| compound | space group | functional | DOS within ~0.2 eV of EF [states/eV per atom] | mean Fermi velocity ⟨vF⟩ [10⁵ m/s] | ΔE vs. BCC [meV atom⁻¹] |
|---|---|---|---|---|---|
| Mo | Fm-3m | GGA-PBEsol | 1.264 | 5.586 | 429.8 |